Calculated properties

Crystal, Space group, System, Method, Remark, Result
tetragonal intermetallic Cu3Zn, "P4/mmm, #123", -, r2SCAN, -, DOS near EF (about ±0.2 eV) 0.281 states/eV per atom; mean magnitude of the group velocity on the Fermi surface 10.07 10⁵ m/s; unscreened plasma energy averaged over polarisation directions 8.906 eV; free-carrier plasma energy in the ab plane 8.926 eV; Drude ħω_p (c-axis component) 8.867 eV; direction-averaged ρλ 7.161 10⁻¹⁶ Ω m²
cubic intermetallic MgTaNi2, "Fm-3m, #225", keeping the MgTaRu2 lattice, r2SCAN, -, DOS near EF (about ±0.2 eV) 0.876 states/eV per atom; mean magnitude of the group velocity on the Fermi surface 3.320 10⁵ m/s; largest single-site spin moment (m_max) 0.001 μ_B
tetragonal intermetallic V3MoRu2, "P4/mmm, #123", -, HSE06, -, DOS near EF (about ±0.2 eV) 0.657 states/eV per atom
cubic intermetallic Mo6RuAl, "Pm-3, #200", -, r2SCAN, "doubtful: the average over energy may be far from the value at the Fermi level itself, and can even change the other way", DOS near EF (about ±0.2 eV) 1.209 states/eV per atom
tetragonal intermetallic Au2PdSn, "I-4m2, #119", -, HSE06, -, DOS near EF (about ±0.2 eV) 0.318 states/eV per atom; mean magnitude of the group velocity on the Fermi surface 10.18 10⁵ m/s
Ti4CuGa, I422, -, HSE06, -, DOS near EF (about ±0.2 eV) 0.905 states/eV per atom
Sr6AsN, C2/m, -3% uniaxial strain along [100], TASK, -, DOS near EF (about ±0.2 eV) 0.698 states/eV per atom
tetragonal intermetallic Hf3FeAl4, "P4/mmm, #123", -, PBEsol+SOC, -, DOS near EF (about ±0.2 eV) 0.719 states/eV per atom
Ti2S, P63/mmc, -, PBEsol, -, DOS near EF (about ±0.2 eV) 0.705 states/eV per atom; Hill-averaged shear modulus GH 74.36 GPa; E_Hill 188.7 GPa; elastic stiffness c11 197.3 GPa; elastic stiffness c12 87.03 GPa; elastic stiffness c13 96.92 GPa
cubic intermetallic ScAgZnAl, "F-43m, #216", keeping the ScCuZnAl lattice, r2SCAN, -, DOS near EF (about ±0.2 eV) 0.264 states/eV per atom; mean magnitude of the group velocity on the Fermi surface 8.730 10⁵ m/s; unscreened plasma energy averaged over polarisation directions 5.906 eV; direction-averaged ρλ 12.22 10⁻¹⁶ Ω m²
tetragonal intermetallic FeIr2Rh, "I-4m2, #119", under 2 GPa, LAK, -, DOS near EF (about ±0.2 eV) 0.652 states/eV per atom; mean magnitude of the group velocity on the Fermi surface 4.064 10⁵ m/s; spin polarisation in the vicinity of the Fermi level 2.04 %; largest single-site spin moment (m_max) 3.335 μ_B
orthorhombic barium aluminum silicide (Ba2AlSi3), "Imm2, #44", keeping the Ca2AlSi3 lattice, HISS, -, DOS near EF (about ±0.2 eV) 0.313 states/eV per atom